First-principles data

- tetragonal spinel CuCr2O4, temperature: 300, grain: 20, mass of: Cu, mass: 24.0: Boltzmann equation in the hybrid HSE06, with Cu's mass set to 24 (remark: without scattering by spins) mean lattice thermal conductivity at 300 K by the Boltzmann equation in HSE06, with one element's mass changed 9.62 W/(m K), lattice thermal conductivity in its best direction at 300 K by the Boltzmann equation in HSE06, with one element's mass changed 10.60 W/(m K), lattice thermal conductivity in its worst direction at 300 K by the Boltzmann equation in HSE06, with one element's mass changed 7.66 W/(m K), ratio of the best direction's lattice thermal conductivity to the worst's at 300 K by the Boltzmann equation in HSE06, with one element's mass changed 1.38, mean lattice thermal conductivity with one isotope of each element at 300 K by the Boltzmann equation in HSE06, with one element's mass changed 9.65 W/(m K), lattice thermal conductivity along a at 300 K by the Boltzmann equation in HSE06, with one element's mass changed 10.60 W/(m K)
- Sr4SnN4 in P-1, No. 2, temperature: 300, mass of: Sn, mass: 300.0: Boltzmann equation in the hybrid HSE06, with Sn's mass set to 300 mean lattice thermal conductivity at 300 K by the Boltzmann equation in HSE06, with one element's mass changed 2.71 W/(m K), lattice thermal conductivity in its best direction at 300 K by the Boltzmann equation in HSE06, with one element's mass changed 3.23 W/(m K), lattice thermal conductivity in its worst direction at 300 K by the Boltzmann equation in HSE06, with one element's mass changed 2.34 W/(m K), ratio of the best direction's lattice thermal conductivity to the worst's at 300 K by the Boltzmann equation in HSE06, with one element's mass changed 1.38, mean lattice thermal conductivity with one isotope of each element at 300 K by the Boltzmann equation in HSE06, with one element's mass changed 2.72 W/(m K), mean width of the phonons, as a share of their frequency, at 300 K by the Boltzmann equation in HSE06, with one element's mass changed 2.89 %
- CaPtO3 in Cmcm, No. 63, temperature: 300, mass of: Ca, mass: 87.6: Boltzmann equation in the hybrid HSE06, with Ca's mass set to 87.6 mean lattice thermal conductivity at 300 K by the Boltzmann equation in HSE06, with one element's mass changed 25.24 W/(m K), lattice thermal conductivity in its best direction at 300 K by the Boltzmann equation in HSE06, with one element's mass changed 44.27 W/(m K), lattice thermal conductivity in its worst direction at 300 K by the Boltzmann equation in HSE06, with one element's mass changed 10.63 W/(m K), ratio of the best direction's lattice thermal conductivity to the worst's at 300 K by the Boltzmann equation in HSE06, with one element's mass changed 4.17, mean lattice thermal conductivity with one isotope of each element at 300 K by the Boltzmann equation in HSE06, with one element's mass changed 26.23 W/(m K), mean width of the phonons, as a share of their frequency, at 300 K by the Boltzmann equation in HSE06, with one element's mass changed 0.72 %
- defect chalcopyrite ZnAl2Te4, temperature: 300, mass of: Al, mass: 69.7: Boltzmann equation in the hybrid HSE06, with Al's mass set to 69.7 mean lattice thermal conductivity at 300 K by the Boltzmann equation in HSE06, with one element's mass changed 5.70 W/(m K), lattice thermal conductivity in its best direction at 300 K by the Boltzmann equation in HSE06, with one element's mass changed 6.53 W/(m K), lattice thermal conductivity in its worst direction at 300 K by the Boltzmann equation in HSE06, with one element's mass changed 5.28 W/(m K), ratio of the best direction's lattice thermal conductivity to the worst's at 300 K by the Boltzmann equation in HSE06, with one element's mass changed 1.24, mean lattice thermal conductivity with one isotope of each element at 300 K by the Boltzmann equation in HSE06, with one element's mass changed 5.81 W/(m K), mean width of the phonons, as a share of their frequency, at 300 K by the Boltzmann equation in HSE06, with one element's mass changed 0.82 %
- NdBiO2Br2 in P4mm, temperature: 300, mass of: Br, mass: 35.5: Boltzmann equation in the hybrid HSE06+D3, with Br's mass set to 35.5 (remark: relaxed again to a c axis 9% shorter than its try's) mean lattice thermal conductivity at 300 K by the Boltzmann equation in HSE06, with one element's mass changed 3.90 W/(m K), lattice thermal conductivity in its best direction at 300 K by the Boltzmann equation in HSE06, with one element's mass changed 5.32 W/(m K), lattice thermal conductivity in its worst direction at 300 K by the Boltzmann equation in HSE06, with one element's mass changed 1.05 W/(m K), ratio of the best direction's lattice thermal conductivity to the worst's at 300 K by the Boltzmann equation in HSE06, with one element's mass changed 5.06, mean lattice thermal conductivity with one isotope of each element at 300 K by the Boltzmann equation in HSE06, with one element's mass changed 3.92 W/(m K), mean width of the phonons, as a share of their frequency, at 300 K by the Boltzmann equation in HSE06, with one element's mass changed 2.27 %
- RhAs2 in P21/c, No. 14, temperature: 300, grain: 20, mass of: As, mass: 28.1: Boltzmann equation in the hybrid HSE06, with As's mass set to 28.1 mean lattice thermal conductivity at 300 K by the Boltzmann equation in HSE06, with one element's mass changed 43.96 W/(m K), lattice thermal conductivity in its best direction at 300 K by the Boltzmann equation in HSE06, with one element's mass changed 49.13 W/(m K), lattice thermal conductivity in its worst direction at 300 K by the Boltzmann equation in HSE06, with one element's mass changed 37.51 W/(m K), ratio of the best direction's lattice thermal conductivity to the worst's at 300 K by the Boltzmann equation in HSE06, with one element's mass changed 1.31, mean lattice thermal conductivity with one isotope of each element at 300 K by the Boltzmann equation in HSE06, with one element's mass changed 43.96 W/(m K), mean width of the phonons, as a share of their frequency, at 300 K by the Boltzmann equation in HSE06, with one element's mass changed 0.32 %
- MgAu2O4 in I41/amd, No. 141, temperature: 300, mass of: Au, mass: 63.5: Boltzmann equation in the hybrid HSE06, with Au's mass set to 63.5 mean lattice thermal conductivity at 300 K by the Boltzmann equation in HSE06, with one element's mass changed 30.40 W/(m K), lattice thermal conductivity in its best direction at 300 K by the Boltzmann equation in HSE06, with one element's mass changed 42.70 W/(m K), lattice thermal conductivity in its worst direction at 300 K by the Boltzmann equation in HSE06, with one element's mass changed 5.81 W/(m K), ratio of the best direction's lattice thermal conductivity to the worst's at 300 K by the Boltzmann equation in HSE06, with one element's mass changed 7.34, mean lattice thermal conductivity with one isotope of each element at 300 K by the Boltzmann equation in HSE06, with one element's mass changed 30.56 W/(m K), mean width of the phonons, as a share of their frequency, at 300 K by the Boltzmann equation in HSE06, with one element's mass changed 0.96 %
- Ca2VN3 in C2/c, No. 15, temperature: 300, mass of: Ca, mass: 138.9: Boltzmann equation in the hybrid HSE06, with Ca's mass set to 138.9 mean lattice thermal conductivity at 300 K by the Boltzmann equation in HSE06, with one element's mass changed 2.39 W/(m K), lattice thermal conductivity in its best direction at 300 K by the Boltzmann equation in HSE06, with one element's mass changed 2.61 W/(m K), lattice thermal conductivity in its worst direction at 300 K by the Boltzmann equation in HSE06, with one element's mass changed 2.20 W/(m K), ratio of the best direction's lattice thermal conductivity to the worst's at 300 K by the Boltzmann equation in HSE06, with one element's mass changed 1.18, mean lattice thermal conductivity with one isotope of each element at 300 K by the Boltzmann equation in HSE06, with one element's mass changed 2.41 W/(m K), mean width of the phonons, as a share of their frequency, at 300 K by the Boltzmann equation in HSE06, with one element's mass changed 2.70 %
- HgBeTe2 in I-42d, No. 122, temperature: 300, mass of: Be, mass: 200.6: Boltzmann equation in the hybrid HSE06, with Be's mass set to 200.6 mean lattice thermal conductivity at 300 K by the Boltzmann equation in HSE06, with one element's mass changed 2.93 W/(m K), lattice thermal conductivity in its best direction at 300 K by the Boltzmann equation in HSE06, with one element's mass changed 3.02 W/(m K), lattice thermal conductivity in its worst direction at 300 K by the Boltzmann equation in HSE06, with one element's mass changed 2.74 W/(m K), ratio of the best direction's lattice thermal conductivity to the worst's at 300 K by the Boltzmann equation in HSE06, with one element's mass changed 1.10, mean lattice thermal conductivity with one isotope of each element at 300 K by the Boltzmann equation in HSE06, with one element's mass changed 2.93 W/(m K), mean width of the phonons, as a share of their frequency, at 300 K by the Boltzmann equation in HSE06, with one element's mass changed 2.70 %
- spinel CoGa2O4, temperature: 300, mass of: Ga, mass: 52.0: Boltzmann equation in the hybrid HSE06, with Ga's mass set to 52 (remark: without scattering by spins) mean lattice thermal conductivity at 300 K by the Boltzmann equation in HSE06, with one element's mass changed 24.59 W/(m K), lattice thermal conductivity in its best direction at 300 K by the Boltzmann equation in HSE06, with one element's mass changed 24.59 W/(m K), lattice thermal conductivity in its worst direction at 300 K by the Boltzmann equation in HSE06, with one element's mass changed 24.59 W/(m K), ratio of the best direction's lattice thermal conductivity to the worst's at 300 K by the Boltzmann equation in HSE06, with one element's mass changed 1.00, mean lattice thermal conductivity with one isotope of each element at 300 K by the Boltzmann equation in HSE06, with one element's mass changed 24.70 W/(m K), lattice thermal conductivity along a at 300 K by the Boltzmann equation in HSE06, with one element's mass changed 24.59 W/(m K)
- AgCo4GaSe8 in F-43m, No. 216, temperature: 300, mass of: Ag, mass: 63.5: Boltzmann equation in the hybrid HSE06, with Ag's mass set to 63.5 mean lattice thermal conductivity at 300 K by the Boltzmann equation in HSE06, with one element's mass changed 10.50 W/(m K), lattice thermal conductivity in its best direction at 300 K by the Boltzmann equation in HSE06, with one element's mass changed 10.50 W/(m K), lattice thermal conductivity in its worst direction at 300 K by the Boltzmann equation in HSE06, with one element's mass changed 10.50 W/(m K), ratio of the best direction's lattice thermal conductivity to the worst's at 300 K by the Boltzmann equation in HSE06, with one element's mass changed 1.00, mean lattice thermal conductivity with one isotope of each element at 300 K by the Boltzmann equation in HSE06, with one element's mass changed 10.69 W/(m K), mean width of the phonons, as a share of their frequency, at 300 K by the Boltzmann equation in HSE06, with one element's mass changed 0.71 %
- CuAl3Sb2Se2 in P-4m2, temperature: 300, grain: 20, mass of: Sb, mass: 74.9: Boltzmann equation in the hybrid HSE06, with Sb's mass set to 74.9 mean lattice thermal conductivity at 300 K by the Boltzmann equation in HSE06, with one element's mass changed 6.63 W/(m K), lattice thermal conductivity in its best direction at 300 K by the Boltzmann equation in HSE06, with one element's mass changed 7.75 W/(m K), lattice thermal conductivity in its worst direction at 300 K by the Boltzmann equation in HSE06, with one element's mass changed 4.38 W/(m K), ratio of the best direction's lattice thermal conductivity to the worst's at 300 K by the Boltzmann equation in HSE06, with one element's mass changed 1.77, mean lattice thermal conductivity with one isotope of each element at 300 K by the Boltzmann equation in HSE06, with one element's mass changed 6.68 W/(m K), mean width of the phonons, as a share of their frequency, at 300 K by the Boltzmann equation in HSE06, with one element's mass changed 1.75 %
- TiSn2O6 in P42/mnm, No. 136, temperature: 300, mass of: Ti, mass: 118.7: Boltzmann equation in the hybrid HSE06, with Ti's mass set to 118.7 mean lattice thermal conductivity at 300 K by the Boltzmann equation in HSE06, with one element's mass changed 19.74 W/(m K), lattice thermal conductivity in its best direction at 300 K by the Boltzmann equation in HSE06, with one element's mass changed 22.74 W/(m K), lattice thermal conductivity in its worst direction at 300 K by the Boltzmann equation in HSE06, with one element's mass changed 18.25 W/(m K), ratio of the best direction's lattice thermal conductivity to the worst's at 300 K by the Boltzmann equation in HSE06, with one element's mass changed 1.25, mean lattice thermal conductivity with one isotope of each element at 300 K by the Boltzmann equation in HSE06, with one element's mass changed 20.28 W/(m K), mean width of the phonons, as a share of their frequency, at 300 K by the Boltzmann equation in HSE06, with one element's mass changed 1.30 %
- Ag2InGaS4 in I-4, temperature: 300, mass of: In, mass: 65.4: Boltzmann equation in the hybrid HSE06, with In's mass set to 65.4 mean lattice thermal conductivity at 300 K by the Boltzmann equation in HSE06, with one element's mass changed 1.32 W/(m K), lattice thermal conductivity in its best direction at 300 K by the Boltzmann equation in HSE06, with one element's mass changed 1.35 W/(m K), lattice thermal conductivity in its worst direction at 300 K by the Boltzmann equation in HSE06, with one element's mass changed 1.27 W/(m K), ratio of the best direction's lattice thermal conductivity to the worst's at 300 K by the Boltzmann equation in HSE06, with one element's mass changed 1.06, mean lattice thermal conductivity with one isotope of each element at 300 K by the Boltzmann equation in HSE06, with one element's mass changed 1.33 W/(m K), mean width of the phonons, as a share of their frequency, at 300 K by the Boltzmann equation in HSE06, with one element's mass changed 3.68 %
- Cd2Si2As3P in C2, No. 5, temperature: 300, mass of: P, mass: 75.0: Boltzmann equation in the hybrid HSE06, with P's mass set to 75 mean lattice thermal conductivity at 300 K by the Boltzmann equation in HSE06, with one element's mass changed 8.77 W/(m K), lattice thermal conductivity in its best direction at 300 K by the Boltzmann equation in HSE06, with one element's mass changed 9.43 W/(m K), lattice thermal conductivity in its worst direction at 300 K by the Boltzmann equation in HSE06, with one element's mass changed 7.98 W/(m K), ratio of the best direction's lattice thermal conductivity to the worst's at 300 K by the Boltzmann equation in HSE06, with one element's mass changed 1.18, mean lattice thermal conductivity with one isotope of each element at 300 K by the Boltzmann equation in HSE06, with one element's mass changed 8.89 W/(m K), mean width of the phonons, as a share of their frequency, at 300 K by the Boltzmann equation in HSE06, with one element's mass changed 0.89 %
- Nd2Si2O7 in C2/m, No. 12, temperature: 300, mass of: Nd, mass: 88.9: Boltzmann equation in the hybrid HSE06, with Nd's mass set to 88.9 mean lattice thermal conductivity at 300 K by the Boltzmann equation in HSE06, with one element's mass changed 6.35 W/(m K), lattice thermal conductivity in its best direction at 300 K by the Boltzmann equation in HSE06, with one element's mass changed 8.70 W/(m K), lattice thermal conductivity in its worst direction at 300 K by the Boltzmann equation in HSE06, with one element's mass changed 4.31 W/(m K), ratio of the best direction's lattice thermal conductivity to the worst's at 300 K by the Boltzmann equation in HSE06, with one element's mass changed 2.02, mean lattice thermal conductivity with one isotope of each element at 300 K by the Boltzmann equation in HSE06, with one element's mass changed 6.39 W/(m K), mean width of the phonons, as a share of their frequency, at 300 K by the Boltzmann equation in HSE06, with one element's mass changed 2.14 %
- chalcopyrite MgSiAs2 in I-42d, No. 122, temperature: 300, mass of: As, mass: 31.0: Boltzmann equation in the hybrid HSE06, with As's mass set to 31 mean lattice thermal conductivity at 300 K by the Boltzmann equation in HSE06, with one element's mass changed 21.35 W/(m K), lattice thermal conductivity in its best direction at 300 K by the Boltzmann equation in HSE06, with one element's mass changed 21.40 W/(m K), lattice thermal conductivity in its worst direction at 300 K by the Boltzmann equation in HSE06, with one element's mass changed 21.25 W/(m K), ratio of the best direction's lattice thermal conductivity to the worst's at 300 K by the Boltzmann equation in HSE06, with one element's mass changed 1.01, mean lattice thermal conductivity with one isotope of each element at 300 K by the Boltzmann equation in HSE06, with one element's mass changed 21.79 W/(m K), mean width of the phonons, as a share of their frequency, at 300 K by the Boltzmann equation in HSE06, with one element's mass changed 0.67 %
- TmCuTe2 in P3m1, No. 156, temperature: 300, mass of: Cu, mass: 107.9: Boltzmann equation in the hybrid HSE06, with Cu's mass set to 107.9 mean lattice thermal conductivity at 300 K by the Boltzmann equation in HSE06, with one element's mass changed 2.30 W/(m K), lattice thermal conductivity in its best direction at 300 K by the Boltzmann equation in HSE06, with one element's mass changed 2.49 W/(m K), lattice thermal conductivity in its worst direction at 300 K by the Boltzmann equation in HSE06, with one element's mass changed 1.93 W/(m K), ratio of the best direction's lattice thermal conductivity to the worst's at 300 K by the Boltzmann equation in HSE06, with one element's mass changed 1.29, mean lattice thermal conductivity with one isotope of each element at 300 K by the Boltzmann equation in HSE06, with one element's mass changed 2.31 W/(m K), mean width of the phonons, as a share of their frequency, at 300 K by the Boltzmann equation in HSE06, with one element's mass changed 3.62 %
- Li2SiS3 in Cmc21, No. 36, temperature: 300, mass of: Li, mass: 63.5: Boltzmann equation in the hybrid HSE06, with Li's mass set to 63.5 mean lattice thermal conductivity at 300 K by the Boltzmann equation in HSE06, with one element's mass changed 2.76 W/(m K), lattice thermal conductivity in its best direction at 300 K by the Boltzmann equation in HSE06, with one element's mass changed 3.33 W/(m K), lattice thermal conductivity in its worst direction at 300 K by the Boltzmann equation in HSE06, with one element's mass changed 2.29 W/(m K), ratio of the best direction's lattice thermal conductivity to the worst's at 300 K by the Boltzmann equation in HSE06, with one element's mass changed 1.45, mean lattice thermal conductivity with one isotope of each element at 300 K by the Boltzmann equation in HSE06, with one element's mass changed 2.81 W/(m K), mean width of the phonons, as a share of their frequency, at 300 K by the Boltzmann equation in HSE06, with one element's mass changed 3.29 %
- SrY2O4 in Pnma, temperature: 300, mass of: Sr, mass: 9.0: Boltzmann equation in the hybrid HSE06, with Sr's mass set to 9 mean lattice thermal conductivity at 300 K by the Boltzmann equation in HSE06, with one element's mass changed 5.20 W/(m K), lattice thermal conductivity in its best direction at 300 K by the Boltzmann equation in HSE06, with one element's mass changed 9.04 W/(m K), lattice thermal conductivity in its worst direction at 300 K by the Boltzmann equation in HSE06, with one element's mass changed 3.19 W/(m K), ratio of the best direction's lattice thermal conductivity to the worst's at 300 K by the Boltzmann equation in HSE06, with one element's mass changed 2.83, mean lattice thermal conductivity with one isotope of each element at 300 K by the Boltzmann equation in HSE06, with one element's mass changed 5.20 W/(m K), mean width of the phonons, as a share of their frequency, at 300 K by the Boltzmann equation in HSE06, with one element's mass changed 2.40 %
- BaY2NiO5 in Immm, No. 71, temperature: 300, mass of: Ba, mass: 24.0: Boltzmann equation in the hybrid HSE06, with Ba's mass set to 24 (remark: without scattering by spins) mean lattice thermal conductivity at 300 K by the Boltzmann equation in HSE06, with one element's mass changed 3.43 W/(m K), lattice thermal conductivity in its best direction at 300 K by the Boltzmann equation in HSE06, with one element's mass changed 4.10 W/(m K), lattice thermal conductivity in its worst direction at 300 K by the Boltzmann equation in HSE06, with one element's mass changed 3.02 W/(m K), ratio of the best direction's lattice thermal conductivity to the worst's at 300 K by the Boltzmann equation in HSE06, with one element's mass changed 1.36, mean lattice thermal conductivity with one isotope of each element at 300 K by the Boltzmann equation in HSE06, with one element's mass changed 3.44 W/(m K), lattice thermal conductivity along a at 300 K by the Boltzmann equation in HSE06, with one element's mass changed 4.10 W/(m K)
- orthorhombic CrVO4 in Cmcm, No. 63, temperature: 300, grain: 50, mass of: Cr, mass: 300.0: Boltzmann equation in the hybrid HSE06, with Cr's mass set to 300 (remark: without scattering by spins) mean lattice thermal conductivity at 300 K by the Boltzmann equation in HSE06, with one element's mass changed 25.40 W/(m K), lattice thermal conductivity in its best direction at 300 K by the Boltzmann equation in HSE06, with one element's mass changed 28.78 W/(m K), lattice thermal conductivity in its worst direction at 300 K by the Boltzmann equation in HSE06, with one element's mass changed 22.32 W/(m K), ratio of the best direction's lattice thermal conductivity to the worst's at 300 K by the Boltzmann equation in HSE06, with one element's mass changed 1.29, mean lattice thermal conductivity with one isotope of each element at 300 K by the Boltzmann equation in HSE06, with one element's mass changed 25.92 W/(m K), lattice thermal conductivity along a at 300 K by the Boltzmann equation in HSE06, with one element's mass changed 25.11 W/(m K)
- Na6MgCl8 in Fm-3m, temperature: 300, mass of: Mg, mass: 112.4: Boltzmann equation in the hybrid HSE06, with Mg's mass set to 112.4 mean lattice thermal conductivity at 300 K by the Boltzmann equation in HSE06, with one element's mass changed 1.15 W/(m K), lattice thermal conductivity in its best direction at 300 K by the Boltzmann equation in HSE06, with one element's mass changed 1.15 W/(m K), lattice thermal conductivity in its worst direction at 300 K by the Boltzmann equation in HSE06, with one element's mass changed 1.15 W/(m K), ratio of the best direction's lattice thermal conductivity to the worst's at 300 K by the Boltzmann equation in HSE06, with one element's mass changed 1.00, mean lattice thermal conductivity with one isotope of each element at 300 K by the Boltzmann equation in HSE06, with one element's mass changed 1.15 W/(m K), mean width of the phonons, as a share of their frequency, at 300 K by the Boltzmann equation in HSE06, with one element's mass changed 5.67 %
- ThOTe in P4/nmm, temperature: 300, grain: 20, mass of: Te, mass: 32.0: Boltzmann equation in the hybrid HSE06+D3, with Te's mass set to 32 (remark: relaxed again to a c axis 17% shorter than its try's) mean lattice thermal conductivity at 300 K by the Boltzmann equation in HSE06, with one element's mass changed 8.60 W/(m K), lattice thermal conductivity in its best direction at 300 K by the Boltzmann equation in HSE06, with one element's mass changed 10.49 W/(m K), lattice thermal conductivity in its worst direction at 300 K by the Boltzmann equation in HSE06, with one element's mass changed 4.81 W/(m K), ratio of the best direction's lattice thermal conductivity to the worst's at 300 K by the Boltzmann equation in HSE06, with one element's mass changed 2.18, mean lattice thermal conductivity with one isotope of each element at 300 K by the Boltzmann equation in HSE06, with one element's mass changed 8.66 W/(m K), mean width of the phonons, as a share of their frequency, at 300 K by the Boltzmann equation in HSE06, with one element's mass changed 1.26 %
- Mg3Se2S in P-3m1, No. 164, temperature: 300, mass of: S, mass: 79.0: Boltzmann equation in the hybrid HSE06, with S's mass set to 79 mean lattice thermal conductivity at 300 K by the Boltzmann equation in HSE06, with one element's mass changed 5.57 W/(m K), lattice thermal conductivity in its best direction at 300 K by the Boltzmann equation in HSE06, with one element's mass changed 6.18 W/(m K), lattice thermal conductivity in its worst direction at 300 K by the Boltzmann equation in HSE06, with one element's mass changed 5.27 W/(m K), ratio of the best direction's lattice thermal conductivity to the worst's at 300 K by the Boltzmann equation in HSE06, with one element's mass changed 1.17, mean lattice thermal conductivity with one isotope of each element at 300 K by the Boltzmann equation in HSE06, with one element's mass changed 5.68 W/(m K), mean width of the phonons, as a share of their frequency, at 300 K by the Boltzmann equation in HSE06, with one element's mass changed 3.62 %
- BeCdGe2P4 in I-4, No. 82, temperature: 300, mass of: Cd, mass: 9.0: Boltzmann equation in the hybrid HSE06, with Cd's mass set to 9 mean lattice thermal conductivity at 300 K by the Boltzmann equation in HSE06, with one element's mass changed 40.03 W/(m K), lattice thermal conductivity in its best direction at 300 K by the Boltzmann equation in HSE06, with one element's mass changed 40.51 W/(m K), lattice thermal conductivity in its worst direction at 300 K by the Boltzmann equation in HSE06, with one element's mass changed 39.79 W/(m K), ratio of the best direction's lattice thermal conductivity to the worst's at 300 K by the Boltzmann equation in HSE06, with one element's mass changed 1.02, mean lattice thermal conductivity with one isotope of each element at 300 K by the Boltzmann equation in HSE06, with one element's mass changed 45.00 W/(m K), mean width of the phonons, as a share of their frequency, at 300 K by the Boltzmann equation in HSE06, with one element's mass changed 0.40 %
- AgZnGaTe3 in C2221, temperature: 300, mass of: Te, mass: 32.1: Boltzmann equation in the hybrid HSE06, with Te's mass set to 32.1 mean lattice thermal conductivity at 300 K by the Boltzmann equation in HSE06, with one element's mass changed 3.70 W/(m K), lattice thermal conductivity in its best direction at 300 K by the Boltzmann equation in HSE06, with one element's mass changed 3.99 W/(m K), lattice thermal conductivity in its worst direction at 300 K by the Boltzmann equation in HSE06, with one element's mass changed 3.44 W/(m K), ratio of the best direction's lattice thermal conductivity to the worst's at 300 K by the Boltzmann equation in HSE06, with one element's mass changed 1.16, mean lattice thermal conductivity with one isotope of each element at 300 K by the Boltzmann equation in HSE06, with one element's mass changed 3.74 W/(m K), mean width of the phonons, as a share of their frequency, at 300 K by the Boltzmann equation in HSE06, with one element's mass changed 1.31 %
- CaPo in Fm-3m, temperature: 300, mass of: Ca, mass: 60.0: Boltzmann equation in the hybrid HSE06, with Ca's mass set to 60 mean lattice thermal conductivity at 300 K by the Boltzmann equation in HSE06, with one element's mass changed 6.31 W/(m K), lattice thermal conductivity in its best direction at 300 K by the Boltzmann equation in HSE06, with one element's mass changed 6.31 W/(m K), lattice thermal conductivity in its worst direction at 300 K by the Boltzmann equation in HSE06, with one element's mass changed 6.31 W/(m K), ratio of the best direction's lattice thermal conductivity to the worst's at 300 K by the Boltzmann equation in HSE06, with one element's mass changed 1.00, mean lattice thermal conductivity with one isotope of each element at 300 K by the Boltzmann equation in HSE06, with one element's mass changed 6.33 W/(m K), mean width of the phonons, as a share of their frequency, at 300 K by the Boltzmann equation in HSE06, with one element's mass changed 1.86 %
- Zn2GeSe4 in I-42m, temperature: 300, mass of: Se, mass: 32.1: Boltzmann equation in the hybrid HSE06, with Se's mass set to 32.1 mean lattice thermal conductivity at 300 K by the Boltzmann equation in HSE06, with one element's mass changed 8.86 W/(m K), lattice thermal conductivity in its best direction at 300 K by the Boltzmann equation in HSE06, with one element's mass changed 11.57 W/(m K), lattice thermal conductivity in its worst direction at 300 K by the Boltzmann equation in HSE06, with one element's mass changed 7.51 W/(m K), ratio of the best direction's lattice thermal conductivity to the worst's at 300 K by the Boltzmann equation in HSE06, with one element's mass changed 1.54, mean lattice thermal conductivity with one isotope of each element at 300 K by the Boltzmann equation in HSE06, with one element's mass changed 9.26 W/(m K), mean width of the phonons, as a share of their frequency, at 300 K by the Boltzmann equation in HSE06, with one element's mass changed 1.34 %
- chalcopyrite BeSiAs2 in I-42d, temperature: 300, mass of: Be, mass: 69.7: Boltzmann equation in the hybrid HSE06, with Be's mass set to 69.7 mean lattice thermal conductivity at 300 K by the Boltzmann equation in HSE06, with one element's mass changed 46.24 W/(m K), lattice thermal conductivity in its best direction at 300 K by the Boltzmann equation in HSE06, with one element's mass changed 46.88 W/(m K), lattice thermal conductivity in its worst direction at 300 K by the Boltzmann equation in HSE06, with one element's mass changed 44.97 W/(m K), ratio of the best direction's lattice thermal conductivity to the worst's at 300 K by the Boltzmann equation in HSE06, with one element's mass changed 1.04, mean lattice thermal conductivity with one isotope of each element at 300 K by the Boltzmann equation in HSE06, with one element's mass changed 46.42 W/(m K), mean width of the phonons, as a share of their frequency, at 300 K by the Boltzmann equation in HSE06, with one element's mass changed 0.30 %
- Y2O2(O2) in C2/m, No. 12, temperature: 300, mass of: O, mass: 89.0: Boltzmann equation in the hybrid HSE06, with O's mass set to 89 mean lattice thermal conductivity at 300 K by the Boltzmann equation in HSE06, with one element's mass changed 9.93 W/(m K), lattice thermal conductivity in its best direction at 300 K by the Boltzmann equation in HSE06, with one element's mass changed 10.22 W/(m K), lattice thermal conductivity in its worst direction at 300 K by the Boltzmann equation in HSE06, with one element's mass changed 9.41 W/(m K), ratio of the best direction's lattice thermal conductivity to the worst's at 300 K by the Boltzmann equation in HSE06, with one element's mass changed 1.09, mean lattice thermal conductivity with one isotope of each element at 300 K by the Boltzmann equation in HSE06, with one element's mass changed 9.95 W/(m K), mean width of the phonons, as a share of their frequency, at 300 K by the Boltzmann equation in HSE06, with one element's mass changed 1.18 %
- MgHg4Te5 in I-4, No. 82, temperature: 300, grain: 20, mass of: Mg, mass: 200.6: Boltzmann equation in the hybrid HSE06, with Mg's mass set to 200.6 mean lattice thermal conductivity at 300 K by the Boltzmann equation in HSE06, with one element's mass changed 1.30 W/(m K), lattice thermal conductivity in its best direction at 300 K by the Boltzmann equation in HSE06, with one element's mass changed 1.33 W/(m K), lattice thermal conductivity in its worst direction at 300 K by the Boltzmann equation in HSE06, with one element's mass changed 1.25 W/(m K), ratio of the best direction's lattice thermal conductivity to the worst's at 300 K by the Boltzmann equation in HSE06, with one element's mass changed 1.07, mean lattice thermal conductivity with one isotope of each element at 300 K by the Boltzmann equation in HSE06, with one element's mass changed 1.31 W/(m K), mean width of the phonons, as a share of their frequency, at 300 K by the Boltzmann equation in HSE06, with one element's mass changed 4.55 %